Calculated properties

DFT (LDA) gives SrLaRu2Ge2 (space group P4mm) (+4.5% shear strain between [100] and [001]) a calculated VBM–CBM gap of 0.00 eV.
HLE17 gives antimony selenide bromide (SbSeBr) (space group P3m1, #156) (P3m1-ordered, unlike-pair fraction 12%) a density of states within about 0.4 eV of the Fermi energy of 0.447 states/eV per atom.
DFT-r2SCAN predicts that HfMnGaC (space group P-6m2, #187) has a density of states within about 0.2 eV of the Fermi energy of 0.494 states/eV per atom, a spin polarization near E_F of -31.71 % and a maximum atom-resolved spin moment of 1.970 μB.
B3LYP gives C6H4BrNO (space group P21) (at 4 GPa) a calculated smallest valence-to-conduction band gap at the same k-point of 2.817 eV.